- Ca2Pd3CuAl4 (P-4m2): r²SCAN shear modulus μ 18.1 GPa, elastic modulus 50.9 GPa, ν 0.41, density 5.07 g cm⁻³, bulk modulus under hydrostatic loading 90.5 GPa, elastic anisotropy index Aᵁ 0.63
- K$_{2}$HgSnI$_{4}$ (C2/m): r²SCAN+rVV10 shifted to the HSE06 gap calculated absorption threshold measured from the band-gap energy 0.29 eV, direct absorption onset at α = 10 μm⁻¹ 3.52 eV, direct absorption coefficient at 589 nm 0.00 per μm, ideal solar cell efficiency η (thickness L = 0.5 μm, direct absorption) 5.8 %